DFT results

[r2SCAN on r2SCAN+rVV10 geometries] bare monoclinic HfO2(001), reacted TaCl5 (split into Cl4Ta (on Hf and O) and Cl (on Hf)), coverage 0.95 per nm² (remark: the surface is metastable, as it has a lower form; other products may be lower): vacuum-level shift upon adsorption (vs. the adsorbate-free surface) = 0.67 eV